DFT results

ωB97X-D3(BJ) gives the gas-phase ligand exchange Ir(MeCp)(cod) + AlH3 → IrH(cod) + AlH2(MeCp) (cod: 1,5-cyclooctadiene) a d(Ir-C) for the reacting bond of reactant 1 of 2.20 Å, a MBO of the reacting Ir–C bond in reactant 1 of 1.95, an Ir Hirshfeld charge (first reactant) of 0.19 e, a reacting Al-H bond distance in reactant 2 of 1.59 Å, a Mayer bond order of the reacting Al-H bond in the second reactant of 0.95 and a Hirshfeld partial charge on the Al atom of the second reactant of 0.49 e.
B2GP-PLYP-D3(BJ)//ωB97X-D3(BJ) predicts that the gas-phase dissociative electron attachment e⁻ + GaMe(NMe2) → Ga(NMe2) + CH3⁻ (remark: not checked against measurements) has a thermochemical reaction threshold ΔE(0 K) of 1.11 eV.
scalar-relativistic CCSD(T) predicts that a pair of neutral Tc and Bi atoms in vacuum (unrestricted formalism, lowest electronic state obtained) (remark: unlike r2SCAN's) has an excess of α over β electrons at an interatomic distance of 2.4 Å of 2.
HSE06-D3(BJ)//r2SCAN+rVV10 gives MoOF4 adsorbed on a full inhibitor layer of aniline (bound by aniline + OH* → C6H6N* + H2O; 4.5 per nm²) on amorphous Al2O3 film surface with an areal OH density of 7.2/nm² (1.11 nm² periodic slab model) (remark: not checked against measurements; one patch of a glass that a learned potential made; the slab has a lower form) a molecular ΔE_ads (negative for binding) of -0.34 eV.